First-principles data

[PBEsol] Mg6Bi3As (Cm): Bi–neighbour distance averaged over the 7 closest atoms = 2.996 Å, As–neighbour distance averaged over the 7 closest atoms = 2.850 Å
[PBEsol] monoclinic magnesium bismuth arsenide Mg6BiAs3 (Cm): Bi–neighbour distance averaged over the 7 closest atoms = 2.953 Å, As–neighbour distance averaged over the 7 closest atoms = 2.803 Å